First-principles data

At the AM05 level, the (100) surface plane of monoclinic In4Au (C2/m) (12.1 Å thick) shows a work function Φ of 3.86 eV.
According to DFT (r2SCAN), a slab cut parallel to the (010) plane of titanium monosilicide (thickness t ≈ 9 Å) has a work function Φ of 3.96 eV.
According to DFT-PBE, the (100) surface plane of orthorhombic nickel monosilicide (Pmmn) (5.9 Å thick) has a work function Φ of 4.88 eV. As measured, NiSi (Pnma) has a work function of 4.82 eV.
At the DFT (LDA) level, the (110) surface plane of CsCl-type MnV (8.0 Å thick) (remark: doubtful) shows a work function Φ of 5.04 eV.
At the DFT-PBEsol level, the (110) surface of rock-salt ZrN (Fm-3m) (9.7 Å film) shows a work function Φ of 2.79 eV. When ZrN (Fm-3m) is measured, the work function is 3.9 eV.
At the rev-vdW-DF2 level, a 2D sheet of trigonal BiNbCl (P3m1) (N = 2 layers) shows a work function Φ of 4.07 eV.
At the LAK level, the (100) surface plane of orthorhombic iron diboride (Pnma) (9.6 Å thick) shows a work function Φ of 5.06 eV.
According to DFT-PBE, the (110) surface plane of B2 RuHf (Pm-3m) (13.8 Å thick) has a work function Φ of 4.28 eV.